Computed values

Calculations on WRuO4 [#65] (biaxially strained by +1.2% in the (001) plane) with GGA-PBE yield a unit-cell edge length a of 6.899 angstrom, a length of lattice vector b of 6.992 angstrom, a unit-cell edge length c of 2.797 angstrom, a ρ of 8.588 g/cm³, an avg. NN distance rNN of 1.989 angstrom and a distance from ruthenium to the closest atom in its first coordination shell of 2.045 angstrom.